DFT results

At the r2SCAN meta-GGA level, RbKCaH4 (I4mm) (+3.6% [001]/[100] shear strain) shows a mean distance to the nearest neighbour of 2.409 Å, a shortest distance from Rb to its first shell of neighbours of 2.801 Å and a longest distance from Rb to its first shell of neighbours of 3.155 Å.
At the r2SCAN+SOC level, Cu2PbTe3 (Imm2) shows a volume of 30 Å³/atom.
At the HSE06 hybrid DFT level, Sr2AuAg (P4/mmm) shows an elastic constant C13 of 19.60 GPa, an elastic constant C33 of 46.92 GPa, an elastic constant C44 of 15.17 GPa, a Poisson's ratio (Hill average) of 0.278, a longitudinal speed of sound in a polycrystal of 2.769 km/s and a transverse speed of sound in a polycrystal of 1.534 km/s.
According to GFN1-xTB (tight binding), Al3P2As (Imm2) has a bulk modulus of 69 GPa.